Calculated properties

Crystal	Space group	Theory	Bulk modulus B0 [GPa]
BaPd₄Sn₄	I4/m, no. 87	DFT-r2SCAN	84
La3Ga4Al4	Immm	DFT-r2SCAN	74
SrTiAsF	P4/nmm, no. 129	DFT-r2SCAN	67
NiP₂O₇	R3̄, no. 148	r²SCAN+U	91